Calculated properties

When rhombohedral AlIn₅As₆ (space group R3, #146) is calculated with GGA-PBEsol (remark: doubtful: the gap is so narrow that the bands may be crossed or inverted), the computed energy gap is 0.04 eV.